Compound & Symmetry & Case & Theory & Result & expt. \\
\hline
CaBiO(PO4) & P21/c & - & r²SCAN+rVV10 & formation enthalpy -2.5 eV per atom & - \\
Bi2Mo2O7 & Fd-3m & - & r²SCAN+rVV10 & density 8.39 g cm⁻³; cohesive energy 5.11 eV per atom; density of states at the Fermi energy 0.204 per eV per atom & - \\
Co5Al2Te3 & P-3m1 & - & r²SCAN+rVV10 & atomic volume 21 Å³ per atom & - \\
SnGeSeS & P21/m & - & G0W0 with spin-orbit coupling & calculated energy band gap 1.4 eV & - \\
CuMgO2 & C2/m & - & r2SCAN & formation enthalpy -1.8 eV per atom & - \\
Cu2C & Cmmm & - & r2SCAN & atomic volume 11 Å³ per atom & - \\
ThHf2Fe9 & P63/mmc & (10-10) face & r2SCAN & surface energy σ 2.2 J m⁻² & - \\
lithium peroxide & C2/m & - & r2SCAN & formation enthalpy -1.5 eV per atom & Li2O2 (P63/mmc): formation enthalpy -634.3 kJ/mol, or -1.644 eV/atom (298.15 K) \\
NiAs2S4 & R-3m & - & r²SCAN+rVV10 & formation enthalpy -0.2 eV per atom & - \\
LiPaUO6 & P321 & - & DD-r²SCANH with spin-orbit coupling & calculated energy band gap 3.4 eV & - \\
Ga5BiP4 & Pmn21 & - & r²SCAN+rVV10 & atomic volume 21 Å³ per atom & - \\
SrNb2S6 & P-31m & non-spin-polarized & r2SCAN & atomic volume 25 Å³ per atom & - \\
Ni3SnN & Pm-3m & double counting: fixed, bands: r2scan, kelvin: 600 & r²SCAN+DMFT at 600 K with a fixed double counting, paramagnetic & paramagnetic DMFT band gap 0.0 eV; DMFT mass enhancement 1.29; DMFT-calculated electronic heat capacity coefficient per f.u. 11.4 mJ/(mol K²); largest screened local moment along one axis from paramagnetic DMFT 0.07 μB; maximum instantaneous local moment along a single axis (DMFT) 1.01 μB & - \\
NiTe3 & R-3 & - & r²SCAN+rVV10 & formation enthalpy -0.1 eV per atom & - \\
AlVBO4 & Pnma & start: r²SCAN & spin-polarised G₀W₀@r²SCAN (with r²SCAN+U's spin-orbit coupling added) & QP gap Eg (G0W0/r2SCAN, with spin-orbit interaction) 4.68 eV; energy separation between spin-up and spin-down conduction band minima from single-shot GW on r2SCAN with SOC 0.00 eV; spin-orbit-corrected offset of the lowest empty d level above EC in single-shot GW starting from r2SCAN 0.44 eV & - \\
Ni4Pd4Cu & I4/mmm & - & PBEsol & atomic volume 12 Å³ per atom & - \\
CoPdGe & Cmcm & - & r2SCAN & formation enthalpy -0.2 eV per atom & - \\
Mg2CrTiN4 & C2/m & double counting: fixed, bands: pbesol, kelvin: 600 & PBEsol+DMFT at 600 K with a fixed double counting & magnetic-ion character at the poorer band edge in DMFT, set to 0 if gapless or if a wide band determines the gap 0.00 % & - \\
YRhWO6 & P212121 & - & r2SCAN & magnetization M 0.0 Bohr magnetons per atom & - \\
holmium chromate & I41/a & - & r²SCAN+U & current spin polarization P (maximized over direction) 0.00 %; largest altermagnetic splitting between spin-up and spin-down bands 0.00 eV; average altermagnetic spin splitting 0.000 eV & - \\
Sr7Al2Cr2Ti4Si2O17 & I4/mmm & - & r2SCAN & incompressibility 133 GPa & - \\
Cr2Sn2S5 & P1 & - & r²SCAN+rVV10 & density 4.43 g cm⁻³; energy above the lowest-energy combination of other phases 29 meV atom⁻¹; cohesive energy 4.10 eV per atom & - \\
TlZn2AuO4 & R-3m & - & HSE06 & calculated energy band gap 0.5 eV & - \\
lanthanum fluoride & Pmmn & - & DD-RSH-CAM with spin-orbit coupling & calculated energy band gap 11.7 eV & LaF3 (P-3c1): band gap 10.0 eV (approximate value) \\
BaSrHf2N4 & P4mm & - & r2SCAN & atomic volume 17 Å³ per atom & - \\
CoPd7Se8 & P-4 & - & r2SCAN & calculated energy band gap 0.0 eV & - \\
WFe4B2P & I4/mcm & (001) face & r2SCAN & surface energy σ 1.6 J m⁻² & - \\
SrAcFePaO6 & Pc & - & r²SCAN+U & incompressibility 123 GPa & - \\
ZnGa2As2 & P63/mmc & - & r²SCAN+rVV10 & atomic volume 21 Å³ per atom & - \\
Rb2K4CdP2Te & R-3m & - & r2SCAN & density 2.57 g cm⁻³; energy above the lowest-energy combination of other phases 12 meV atom⁻¹; cohesive energy 2.19 eV per atom & - \\
B2 ruthenium monosilicide & - & - & LDA & density 8.85 g cm⁻³; energy above the lowest-energy combination of other phases -75 meV atom⁻¹; density of states at the Fermi energy 0.12 per eV per atom & density 8.5 g/cm³ (β, B2) \\
CrP2N5 & P4/nmm & - & r²SCAN+rVV10 & calculated energy band gap 2.0 eV & - \\